formula  symmetry  system  functional  vacuum work function [eV]
CaMgAu2  R-3m  (11-20) surface, 9.3 Å film  HSEsol  3.73